DFT (r2SCAN) gives an O atom (bonded to 3 In and 1 Ga; 3.04 Å from the defect) (the higher in coupling of 2 such) at an O vacancy holding one H (charge +1; as H on metal; the missing O was bonded to 2 Ga and 1 Zn; nearest metals Ga at 1.8 Å, Ga at 2.1 Å, Zn at 2.7 Å, In at 3.6 Å and In at 3.9 Å) in amorphous InGaZnO4 of low density (5.24 g/cm³) (remark: such values missed their lab check; a learned potential made the glass) a quadrupole coupling C_Q of ¹⁷O of 2.60 MHz and a field-gradient asymmetry η of 0.26.

RPBE//rev-vdW-DF2 predicts that Ir(acac)(CO)* dissociation on Ir(111) (forming Ir(CO)* + acac*) (acac: acetylacetonate) (remark: the saddle has no imaginary mode on a rigid slab) has an activation barrier from the adsorbed reactant of 1.25 eV.

HSE06-D3(BJ)//r²SCAN+rVV10 predicts that the reaction Al* + 3 F* + HNMe2(g) → Al vacancy + AlF2(NMe2)(g) + HF(g) at a top Al atom (originally bonded to 2 O and 2 F) on amorphous Al2O3 with 7.2×10¹⁴ F atoms/cm² (simulation cell with a 1.11 nm² cross-section parallel to the surface) (remark: r2SCAN+rVV10 missed its lab check on which materials etch; one patch of a glass that a learned potential made; the surface is metastable, as it has a lower form) has an overall reaction energy per atom removed of 4.04 eV.

DFT (r2SCAN) gives an In atom (bonded to 4 O and 1 H; to 5 O without the defect; 1.95 Å from the defect) at an O vacancy holding one H (charge +1; as H on metal; the missing O was bonded to 2 In and 2 Zn; nearest metals Zn at 2.2 Å, In at 2.2 Å, Zn at 2.6 Å, Zn at 2.6 Å and In at 2.7 Å) in amorphous In-Ga-Zn-O (In:Ga:Zn = 5:1:6) (remark: such values missed their lab check, which had only other elements; a learned potential made the glass) a quadrupole coupling C_Q of ¹¹⁵In of 271 MHz and a field-gradient asymmetry η of 0.69.

r²SCAN+rVV10 predicts that one Ca atom on free-standing monolayer h-BN with a four-atom hole (one N and its three neighbours) (remark: this method missed its lab check) has a binding energy (at its deepest site, against the free atom, positive if bound) of 9.39 eV, an energy relative to bulk Ca (at its deepest site) of -7.15 eV and an energy relative to an adatom on the pristine sheet (at its deepest site) of -9.19 eV.

ωB97M-V//ωB97X-D3(BJ) gives the gas-phase dissociation WCl2⁺ → WCl⁺ + Cl (remark: not checked against measurements) a dissociation energy at 0 K of 4.43 eV.

ωB97X-D3(BJ) gives gaseous Co(CO)2(NO)(N2)⁺ (doublet, cation of: dicarbonyl(dinitrogen)(nitrosyl)cobalt) a Hirshfeld spin population on the nitrosyl ligand of -0.80 and a Hirshfeld spin population on the dinitrogen ligand of 0.03.

transition-state theory on optB88-vdW//r²SCAN+rVV10 gives MoOCl4 adsorbed on a full inhibitor layer of (dimethylamino)trimethylsilane (bound by SiMe3(NMe2) + H* → SiC3H9* + C2H7N; 2.8 per nm²) on OH-terminated amorphous SiO2 (4.1 OH nm⁻²) (cell footprint 1.45 nm²) (remark: not checked against measurements; one patch of a glass that a learned potential made; the slab has a lower form; with estimated vibrations) a log10 of the rate constant of molecular desorption in s⁻¹ (250 °C) of 11.4 and a log10 of the rate constant of molecular desorption in s⁻¹ (400 °C) of 12.6.

PBE0-D3(BJ)//ωB97X-D3(BJ) gives the gas-phase dissociation Ni(CO)2(PMe3) → Ni(CO)2 + PMe3 (remark: not checked against measurements) a bond dissociation energy at 0 K of 1.61 eV.

transition-state theory on ωB97M-V//PBE0-D3(BJ) predicts that the gas-phase reaction Pb(NMe2)2 → PbH(NMe2) + MeN=CH2 (remark: not checked against measurements) has a log10 of the high-pressure rate constant in s⁻¹ (200 °C) of -0.8, a log10 of the high-pressure rate constant in s⁻¹ (300 °C) of 1.7 and a log10 of the high-pressure rate constant in s⁻¹ (400 °C) of 3.5.

PBE0-D3(BJ)//ωB97X-D3(BJ) gives gaseous MnCl2⁺ (quintet, cation of: manganese dichloride) an electronic energy of the septet relative to the quintet of 0.49 eV.

r²SCAN+rVV10 gives adsorbed Cl on the (2×1)-reconstructed Si(100) surface with each dimer atom capped by one Br (θ = 0.85 nm⁻²) (remark: not checked against measurements) an adsorption energy (negative if bound) of -1.40 eV and an adsorption energy (against half a free Cl2 molecule) of -0.09 eV.

PBE0-D3(BJ)//ωB97X-D3(BJ) gives the gas-phase DEA reaction SiF2(OH) + e⁻ → SiF(OH) + F⁻ (remark: not checked against measurements) a thermochemical threshold energy at 0 K of 1.30 eV.

transition-state theory on r²SCAN-D4//PBE0-D3(BJ) predicts that the gas-phase reaction Mo(Me-amd)3 + H2 → MoH(Me-amd)2 + HMe-amd (Me-amd: N,N'-dimethylacetamidinato) (remark: not checked against measurements; oxidative addition wasn't searched) has a log10 of the rate per molecule in s⁻¹ under 100 Pa of the co-reactant (200 °C) of -13.0, a log10 of the rate per molecule in s⁻¹ under 100 Pa of the co-reactant (300 °C) of -10.2 and a log10 of the rate per molecule in s⁻¹ under 100 Pa of the co-reactant (400 °C) of -8.2.

ωB97M-V//ωB97X-D3(BJ) predicts that gaseous HOF (name: hypofluorous acid) has a O 2p share of the extra electron's orbital in the fragmented anion of 52 %, a F 2p share of the extra electron's orbital in the fragmented anion of 47 % and a root-mean-square radius of the extra electron's orbital in the fragmented anion of 1.5 Å.

HSE06 (relaxed in HSE06) gives hydrogen interstitial (H_i) in a-In-Ga-Zn-O with In:Ga:Zn = 2:2:1 (168-atom model no. 7, EF = E_CBM, chemical potential from ½H2) (remark: a learned potential made the glass; not checked against measurements) a formation energy at the most stable site (charge +1) of -0.96 eV and a formation energy at the most stable site (charge -1, counting only the hydride at -1) of 0.70 eV.